- MoNiAl2 in #225, +3% (001) biaxial strain: MACE-MPA-0 (machine-learned potential) wavenumber of the lowest-lying optical phonon at the Brillouin zone centre (negative if imaginary) 133.6 cm^-1
- LiSn2I5 in #5: LDA wavenumber of the lowest-lying optical phonon at the Brillouin zone centre (negative if imaginary) 19.31 cm^-1